{"formula": "gaseous Ni(PH3)⁺", "case": "doublet, cation of: (phosphine)nickel", "xc": "ωB97X-D3(BJ)", "Ni-P distance [Å]": 2.249}
{"formula": "gaseous Ni(PMe3)⁺", "case": "doublet, cation of: (trimethylphosphine)nickel", "xc": "ωB97X-D3(BJ)", "Ni-P distance [Å]": 2.235}
{"formula": "gaseous Ni(PF3)3⁻", "case": "doublet, anion of: tris(trifluorophosphine)nickel", "xc": "ωB97X-D3(BJ)", "Ni-P distance (center to ligand) [Å]": 2.025, "smallest P-Ni-P angle [degrees]": 120, "largest P-Ni-P angle [degrees]": 121}
{"formula": "gaseous Ni(PF3)4", "xc": "PBE0-D3(BJ)", "Ni-P distance (centre to ligand) [Å]": 2.074, "intrinsic atomic orbital charge on the central Ni [e]": 0.19, "Bader charge on the central Ni [e]": -0.09}